tetragonal CuMg2AlSe4 [I-42m, tetragonal]; r2SCAN meta-GGA (remark: signs depend on the cell's orientation); piezoelectric stress coefficient e14: -0.21 C/m²; piezoelectric stress coefficient e36: -0.11 C/m²
monoclinic CuAsO2 [C2, monoclinic]; r2SCAN meta-GGA (remark: signs depend on the cell's orientation); piezoelectric stress coefficient e34: -0.03 C/m²; piezoelectric stress coefficient e36: -0.03 C/m²
Sn(BF4)F [Cc]; r2SCAN+rVV10 and r2SCAN (remark: signs depend on the cell's orientation); piezoelectric stress coefficient e31: -0.30 C/m²; piezoelectric stress coefficient e32: -0.03 C/m²; piezoelectric stress coefficient e33: 0.10 C/m²; piezoelectric stress coefficient e35: -0.05 C/m²
tetragonal C8H8Br2CoN4 [I4_122, tetragonal]; r2SCAN+rVV10 and HSE06 (remark: signs depend on the cell's orientation); piezoelectric stress coefficient e14: -0.03 C/m²
NiGeO2 [P1]; r2SCAN+U and HSE06 (remark: signs depend on the cell's orientation); piezoelectric stress coefficient e21: -0.16 C/m²; piezoelectric stress coefficient e22: -1.44 C/m²; piezoelectric stress coefficient e23: -1.39 C/m²; piezoelectric stress coefficient e24: -0.50 C/m²; piezoelectric stress coefficient e25: -0.55 C/m²; piezoelectric stress coefficient e26: 0.01 C/m²
BaAu2GeSeS3 [P1]; r2SCAN+rVV10 and r2SCAN (remark: signs depend on the cell's orientation); piezoelectric stress coefficient e11: -0.01 C/m²; piezoelectric stress coefficient e12: -0.08 C/m²; piezoelectric stress coefficient e13: 0.10 C/m²; piezoelectric stress coefficient e14: -0.04 C/m²; piezoelectric stress coefficient e15: 0.01 C/m²; piezoelectric stress coefficient e16: 0.04 C/m²
BaBAsO5 [P3121]; r2SCAN meta-GGA (remark: signs depend on the cell's orientation); piezoelectric stress coefficient e11: 0.15 C/m²; piezoelectric stress coefficient e14: -0.11 C/m²
tetragonal NiTaO4 [I4_1md, tetragonal]; r2SCAN+U and HSE06 (remark: signs depend on the cell's orientation); piezoelectric stress coefficient e15: 0.31 C/m²; piezoelectric stress coefficient e31: 0.72 C/m²; piezoelectric stress coefficient e33: 1.63 C/m²
orthorhombic CuGaSeS [I2_12_12_1, orthorhombic]; r2SCAN meta-GGA (remark: signs depend on the cell's orientation); piezoelectric stress coefficient e14: 0.03 C/m²; piezoelectric stress coefficient e25: 0.00 C/m²; piezoelectric stress coefficient e36: 0.03 C/m²
monoclinic KBiP2Se6 [P2_1, monoclinic]; r2SCAN+rVV10 and r2SCAN (remark: signs depend on the cell's orientation); piezoelectric stress coefficient e34: -0.11 C/m²; piezoelectric stress coefficient e36: -0.14 C/m²
orthorhombic RhAsS [Pca2_1, orthorhombic]; r2SCAN meta-GGA (remark: signs depend on the cell's orientation); piezoelectric stress coefficient e15: -0.16 C/m²; piezoelectric stress coefficient e24: -0.04 C/m²; piezoelectric stress coefficient e31: -0.17 C/m²; piezoelectric stress coefficient e32: 0.10 C/m²; piezoelectric stress coefficient e33: 0.14 C/m²
monoclinic SrMg3TiN4 [Cm, monoclinic]; r2SCAN meta-GGA (remark: signs depend on the cell's orientation); piezoelectric stress coefficient e11: 0.11 C/m²; piezoelectric stress coefficient e12: 0.00 C/m²; piezoelectric stress coefficient e13: 0.39 C/m²; piezoelectric stress coefficient e15: -0.04 C/m²; piezoelectric stress coefficient e24: -0.11 C/m²; piezoelectric stress coefficient e26: 0.15 C/m²
Ba7Cl2F12 [P-6]; r2SCAN meta-GGA (remark: signs depend on the cell's orientation); piezoelectric stress coefficient e11: 0.15 C/m²; piezoelectric stress coefficient e22: 0.10 C/m²
triclinic CuAu2PS4 [P1, triclinic]; r2SCAN meta-GGA (remark: signs depend on the cell's orientation); piezoelectric stress coefficient e21: 0.28 C/m²; piezoelectric stress coefficient e22: 0.56 C/m²; piezoelectric stress coefficient e23: 0.19 C/m²; piezoelectric stress coefficient e24: 0.21 C/m²; piezoelectric stress coefficient e25: -0.01 C/m²; piezoelectric stress coefficient e26: -0.08 C/m²
tetragonal Ag2MgSiSe4 [I-42m, tetragonal]; r2SCAN+rVV10 and r2SCAN (remark: signs depend on the cell's orientation); piezoelectric stress coefficient e14: -0.21 C/m²; piezoelectric stress coefficient e36: -0.28 C/m²
monoclinic In4SiS4 [Cc, monoclinic]; r2SCAN+rVV10 and r2SCAN (remark: signs depend on the cell's orientation); piezoelectric stress coefficient e31: -0.45 C/m²; piezoelectric stress coefficient e32: -0.15 C/m²; piezoelectric stress coefficient e33: 0.11 C/m²; piezoelectric stress coefficient e35: 0.13 C/m²